Simulation summary

Calculations on LuCo3P2 (lutetium cobalt phosphide) [P6/mmm] (on the lattice of HfCo3P2) with PBE yield an average nearest-neighbor distance of 2.348 angstrom and an average distance from the Lu site to its 18 nearest neighbors of 2.978 angstrom.

With PBEsol, we obtain for CaCoNiP2 (calcium cobalt nickel phosphide) [I-4m2] (on the lattice of CaCoNiAs2) an average nearest-neighbor distance of 2.441 angstrom and an average distance from the P site to its 4 nearest neighbors of 2.259 angstrom.

Calculations on Ti2Ga2SnGe [P4mm] (-3.6% biaxial strain in the (001) plane, other dimensions held) with PBEsol yield an average nearest-neighbor distance of 2.607 angstrom, a shortest Sn nearest-neighbour distance of 2.563 angstrom and a longest center-to-vertex distance in the Sn coordination polyhedron of 2.841 angstrom.

With PBE, we obtain for intermetallic PtCu2 [C2/m] (+3% biaxial strain in the (001) plane, other dimensions held) an average nearest-neighbor distance of 2.629 angstrom, a shortest Cu nearest-neighbour distance of 2.620 angstrom and a longest center-to-vertex distance in the Cu coordination polyhedron of 2.821 angstrom.

Calculations on ordered Nb0.5Ta0.5P [P-6m2] (-3% uniaxial strain along [1-100], other dimensions held) with PBE yield an average nearest-neighbor distance of 2.515 angstrom, a shortest Ta nearest-neighbour distance of 2.516 angstrom and a longest center-to-vertex distance in the Ta coordination polyhedron of 2.527 angstrom.

Calculations on ZrPbO2Se [P4mm] (+2% biaxial strain in the (100) plane, other dimensions held) with PBE yield an average nearest-neighbor distance of 2.323 angstrom, a shortest Se nearest-neighbour distance of 2.631 angstrom and a longest center-to-vertex distance in the Se coordination polyhedron of 2.631 angstrom.

With PBEsol, we obtain for Cu3PS4 (copper thiophosphate) [Pmn21] (+6.75% shear strain between [100] and [001]) an average nearest-neighbor distance of 2.152 angstrom, a shortest Cu nearest-neighbour distance of 2.240 angstrom and a longest center-to-vertex distance in the Cu coordination polyhedron of 2.300 angstrom.

With PBEsol, we obtain for VTi3C2N2 [R3m] (-4.5% biaxial strain in the (0001) plane, other dimensions held) an average nearest-neighbor distance of 2.034 angstrom, a shortest Ti nearest-neighbour distance of 2.031 angstrom and a longest center-to-vertex distance in the Ti coordination polyhedron of 2.071 angstrom.

With PBEsol, we obtain for Al6GaAs5Sb2 [R3m] (+1.6% biaxial strain in the (0001) plane, other dimensions held) an average nearest-neighbor distance of 2.504 angstrom, a shortest Al nearest-neighbour distance of 2.474 angstrom and a longest center-to-vertex distance in the Al coordination polyhedron of 2.673 angstrom.

With PBE, we obtain for rocksalt sodium fluoride (+1.5% shear strain between [001] and [110]) an average nearest-neighbor distance of 2.358 angstrom, a shortest Na nearest-neighbour distance of 2.358 angstrom and a longest center-to-vertex distance in the Na coordination polyhedron of 2.358 angstrom.

Calculations on RuCo2Ni2Si10 (ruthenium cobalt nickel silicide) [I4mm] (-2.25% biaxial strain in the (001) plane, other dimensions held) with PBEsol yield an average nearest-neighbor distance of 2.275 angstrom, a shortest Ni nearest-neighbour distance of 2.266 angstrom and a longest center-to-vertex distance in the Ni coordination polyhedron of 2.313 angstrom.

With PBE, we obtain for a nanosheet of WTe2 (tungsten telluride) an average nearest-neighbor distance of 2.748 angstrom, a separation of the outermost nuclei along the surface normal of 3.638 angstrom, an a of 3.567 angstrom and an average distance from the Te site to its 3 nearest neighbors of 2.748 angstrom.

With PBE, we obtain for ordered In0.25Ga0.75As [Cm] (+1.6% biaxial strain in the (100) plane, other dimensions held) an average nearest-neighbor distance of 2.540 angstrom, a shortest As nearest-neighbour distance of 2.506 angstrom and a longest center-to-vertex distance in the As coordination polyhedron of 2.661 angstrom.

With PBEsol, we obtain for Cu2CdSnS4 [I-42m] (on the lattice of Cu2CdSnSe4) an average nearest-neighbor distance of 2.460 angstrom and an average distance from the S site to its 4 nearest neighbors of 2.506 angstrom.

Calculations on Mg3CdS3Te [P3m1] (+2% biaxial strain in the (0001) plane, other dimensions held) with r²SCAN yield an average nearest-neighbor distance of 2.533 angstrom, a shortest S nearest-neighbour distance of 2.464 angstrom and a longest center-to-vertex distance in the S coordination polyhedron of 2.590 angstrom.

Calculations on a nanosheet of WCoS2Br2 with LDA yield an average nearest-neighbor distance of 2.369 angstrom, a separation of the outermost nuclei along the surface normal of 5.067 angstrom, an a of 3.242 angstrom, a b lattice parameter of 4.652 angstrom and an average distance from the W site to its 6 nearest neighbors of 2.446 angstrom.

Calculations on ordered SnSe0.25S0.75 [Pm-3m] (on the lattice of Cd4SeS3) with PBEsol yield an average nearest-neighbor distance of 2.725 angstrom and an average distance from the Sn site to its 6 nearest neighbors of 2.725 angstrom.

Calculations on intermetallic LaIr5 [P6/mmm] (on the lattice of LaNi5) with PBE yield an average nearest-neighbor distance of 2.531 angstrom and a mean first-shell distance ⟨R⟩ for the Ir site of 2.473 angstrom.

With PBE+D3(BJ), we obtain for Ta2NbMoSe8 (tantalum niobium molybdenum selenide) [Imm2] (+3.6% biaxial strain in the (010) plane, other dimensions held) an average nearest-neighbor distance of 2.598 angstrom, a shortest Mo nearest-neighbour distance of 2.569 angstrom and a longest center-to-vertex distance in the Mo coordination polyhedron of 2.578 angstrom.

Calculations on Ag2PbO2 (silver plumbite) [C2/c] (-4.5% biaxial strain in the (001) plane, other dimensions held) with r²SCAN yield an average nearest-neighbor distance of 2.096 angstrom, a shortest Ag nearest-neighbour distance of 2.059 angstrom and a longest center-to-vertex distance in the Ag coordination polyhedron of 2.078 angstrom.

Calculations on hcp cadmium metal (+2.25% uniaxial strain along [11-20], other dimensions held) with PBEsol yield an average nearest-neighbor distance of 3.029 angstrom, a shortest Cd nearest-neighbour distance of 3.029 angstrom and a longest center-to-vertex distance in the Cd coordination polyhedron of 3.191 angstrom.

With PBE, we obtain for BiScO3 (bismuth scandate) [R3c] (on the lattice of BiFeO3) an average nearest-neighbor distance of 2.092 angstrom and an average distance from the Sc site to its 6 nearest neighbors of 2.079 angstrom.

Calculations on ε-titanium dihydride [I4/mmm] (+1% biaxial strain in the (110) plane, other dimensions held) with PBEsol yield an average nearest-neighbor distance of 1.908 angstrom, a shortest H nearest-neighbour distance of 1.908 angstrom and a longest center-to-vertex distance in the H coordination polyhedron of 2.269 angstrom.

Calculations on SnPbSSe [Amm2] (-3% uniaxial strain along [100], other dimensions held) with r²SCAN+rVV10 yield an average nearest-neighbor distance of 2.708 angstrom, a shortest Se nearest-neighbour distance of 2.646 angstrom and a longest center-to-vertex distance in the Se coordination polyhedron of 2.963 angstrom.

Calculations on intermetallic Co2PdPt [P21/m] (on the lattice of Co2PdNi) with PBEsol yield an average nearest-neighbor distance of 2.451 angstrom and an average distance from the Pt site to its 12 nearest neighbors of 2.566 angstrom.

With PBE, we obtain for intermetallic Pt2Al3 [P-3m1] (on the lattice of Pt2Ga3) an average nearest-neighbor distance of 2.565 angstrom and a mean first-shell distance ⟨R⟩ for the Al site of 2.813 angstrom.

Calculations on intermetallic ZrAl2Sn [Pmm2] (-1% uniaxial strain along [100]) with PBE (remark: doubtful: the differences between the cells may be largely numerical noise or rounding) yield an average nearest-neighbor distance of 2.970 angstrom and a shortest Al nearest-neighbour distance of 2.953 angstrom.

Calculations on Nb5N6 (niobium nitride) [P63/mcm] (-2.4% biaxial strain in the (10-10) plane, other dimensions held) with PBE yield an average nearest-neighbor distance of 2.115 angstrom, a shortest Nb nearest-neighbour distance of 2.102 angstrom and a longest center-to-vertex distance in the Nb coordination polyhedron of 2.188 angstrom.

Calculations on a sheet of VHfS2Se2 (+1% biaxial strain in its plane) with PBE yield an average nearest-neighbor distance of 2.490 angstrom, a separation of the outermost nuclei along the surface normal of 3.287 angstrom and a shortest V nearest-neighbour distance of 2.420 angstrom.

With PBE+D3(BJ), we obtain for ordered ZrSe1.5S0.5 [Cm] (+1% biaxial strain in the (100) plane, other dimensions held) an average nearest-neighbor distance of 2.622 angstrom, a shortest Zr nearest-neighbour distance of 2.558 angstrom and a longest center-to-vertex distance in the Zr coordination polyhedron of 2.705 angstrom.

With PBE, we obtain for intermetallic PdAuSn8 [C222] (+3.38% shear strain between [001] and [100]) an average nearest-neighbor distance of 2.839 angstrom, a shortest Au nearest-neighbour distance of 2.882 angstrom and a longest center-to-vertex distance in the Au coordination polyhedron of 2.952 angstrom.

Calculations on Ti2SrB2O7 [R32] (+3% uniaxial strain along [11-20], other dimensions held) with PBEsol yield an average nearest-neighbor distance of 1.592 angstrom, a shortest Ti nearest-neighbour distance of 1.820 angstrom and a longest center-to-vertex distance in the Ti coordination polyhedron of 1.963 angstrom.